Within SevenNet-0 (machine-learned potential), LaNb2Ru3 (space group P4/mmm) (+1.6% biaxial strain in the (100) plane) is found to have a strain energy of 3.871 meV/atom and a mean in-plane stress (negative in compression) of 2.197 GPa.
ZnIn2ZrN4 (space group I-4) was studied in PBEsol0, where its V/N equals 14.2 A^3/atom.
barium gallate (space group P2₁, monoclinic) was studied in PBEsol (remark: without LO-TO splitting), where its maximum zone-center phonon frequency (no LO-TO splitting) equals 765 cm-1.
Rb2HgTe (space group Fm-3m) was studied in rSCAN (remark: doubtful: it includes the strain energy of another functional's geometry), where its E_form equals -0.86 eV/atom.